DFT results

We ran TASK on r²SCAN+rVV10 geometries on 2H-stacked WS2 (P63/mmc) in which nitrogen substitutes for 1% of the sulfur atoms (impurity density 3.7×10²⁰ cm⁻³) (layered bulk, neutral dopants in a periodic supercell, undoped r2SCAN+rVV10 lattice parameters, without SOC) (remark: not checked against measurements) and found that its energy of the conduction valley at 0.25 of the way from K to H relative to the band edge in the undoped host is 0.023 eV and its Δ energy of the conduction valley 0.25 of the way from K to H above the CBM, doped vs. undoped is -0.040 eV.
When Br-substituted 2H-WSe2 (P63/mmc, 6.25% of the Se sublattice, 2.0×10²¹ dopants/cm³) (layered bulk, neutral dopants in a periodic supercell, undoped r2SCAN+rVV10 lattice parameters, without SOC) is calculated with TASK on r²SCAN+rVV10 geometries (remark: not checked against measurements), the energy of the conduction valley at 0.25 of the way from K to H relative to the band edge in the undoped host is 0.096 eV, the Δ energy of the conduction valley 0.25 of the way from K to H above the CBM, doped vs. undoped is 0.265 eV, the energy of the K valence-band valley below the valence-band maximum in the undoped host is 0.222 eV and the change on doping of the energy by which the K valence valley sits below EV is -0.053 eV.